monoclinic CeNbN3 [P2_1/m, monoclinic]; r2SCAN with spin–orbit coupling; spin splitting of the valence band: 0.00 meV; α (VB spin splitting): 0.00 eV Å; spin-orbit-induced spin splitting in the conduction band: 0.00 meV; coefficient α of the linear-in-k spin splitting in the conduction band: 0.00 eV Å
monoclinic Cs2Rb3TlBr6 [C2/m, monoclinic]; r2SCAN with spin–orbit coupling; spin splitting of the valence band: 0.00 meV; α (VB spin splitting): 0.00 eV Å; spin-orbit-induced spin splitting in the conduction band: 0.00 meV; coefficient α of the linear-in-k spin splitting in the conduction band: 0.00 eV Å
monoclinic Li5AlSi2O8 [C2, monoclinic]; r2SCAN with spin–orbit coupling; spin splitting of the valence band: 0.00 meV; spin-orbit-induced spin splitting in the conduction band: 0.00 meV
trigonal K2GeS6O21 [P-3, trigonal]; r2SCAN with spin–orbit coupling; spin splitting of the valence band: 0.00 meV; α (VB spin splitting): 0.00 eV Å; spin-orbit-induced spin splitting in the conduction band: 0.00 meV; coefficient α of the linear-in-k spin splitting in the conduction band: 0.00 eV Å